Simulation summary

Calculations on Cu3ZnPd2 [P-3m1] with WC (remark: doubtful: it includes the strain energy of another functional's geometry) yield an energy of mixing from CuZn and CuPd in the Pm-3m structure of -53.67 meV/atom.